Simulation summary

PBEsol ΔSCF on r2SCAN+rVV10 geometries run on uncovered (111) face of rhodium, surface Rh atom (bonded to H and 9 Rh; level with the adsorbate-free surface's top heavy atom; one of 4 alike) beside reacted PH3 (split into HP (on Rh) and 2 × H (on Rh)), coverage 1.01 × 10¹⁴ cm⁻² (remark: its lab check passed, but had no case like this; other products may be lower) finished: core-level Rh 3d5/2 binding energy (from the Fermi level, calibrated to one measured line) = 306.80 eV, core-level Rh 3d5/2 binding-energy shift (relative to the substrate's own line) = -0.41 eV